Compound & Space group & Functional & Volume [Å3/atom] \\
\hline
CoSc$_3$ & Cmcm & PBE & 20.3 \\